Calculated properties

Within PET-MAD-S 1.6 (machine-learned potential), Ge7Si3C4 (space group R3m, rhombohedral) is found to have a formation enthalpy of 0.5 eV/atom.
Within AM05, PtCuTiMg (space group F-43m, cubic) (remark: doubtful: it includes the strain energy of another functional's geometry) is found to have a formation enthalpy of -0.5 eV/atom.
cesium hexachloroplumbate(IV) (space group P-3m1, trigonal) was studied in r2SCAN, where its formation enthalpy equals -1.6 eV/atom.
ZnAgMg2Ba (space group I4mm, tetragonal) was studied in PBEsol, where its formation enthalpy equals -0.2 eV/atom.
WNbB (space group Cmcm, orthorhombic) was studied in PET-MAD-S 1.6 (machine-learned potential), where its formation enthalpy equals -0.5 eV/atom.
Within AM05, InPtTi2 (space group P4/mmm, tetragonal) is found to have a formation enthalpy of -0.5 eV/atom.
TiHf2 (space group Cmmm) was studied in optB88-vdW (remark: doubtful: it includes the strain energy of another functional's geometry), where its formation enthalpy equals 0.1 eV/atom.
SnPtS (space group Pca21, orthorhombic) was studied in PET-MAD-S 1.6 (machine-learned potential), where its formation enthalpy equals -0.7 eV/atom.
Within PET-OMAD-S (machine-learned potential), K2PtS2 (space group Immm) is found to have a formation enthalpy of -1.0 eV/atom.
Within LDA, GaZn2Mo (space group P4/mmm, tetragonal) is found to have a formation enthalpy of -0.1 eV/atom.
Al6ZnY2 (space group C2/m, monoclinic) was studied in r2SCAN, where its formation enthalpy equals -0.4 eV/atom.
Within r2SCAN, Sn2TeMoS8 (space group P3m1, trigonal) (remark: doubtful: it includes the strain energy of another functional's geometry) is found to have a formation enthalpy of -0.2 eV/atom.
Within LDA, Sn2CdPbSe4 (space group C2/m, monoclinic) is found to have a formation enthalpy of -0.4 eV/atom.
InZn2Mg3 (space group P4/mmm, tetragonal) was studied in HSE06 (remark: doubtful: it includes the strain energy of another functional's geometry), where its formation enthalpy equals -0.1 eV/atom.
Mo2TaN3 (space group Amm2, orthorhombic) was studied in PBEsol, where its formation enthalpy equals -0.8 eV/atom.
ZrN2O6F2 (space group P-3m1, trigonal) was studied in rVV10, where its formation enthalpy equals -1.0 eV/atom.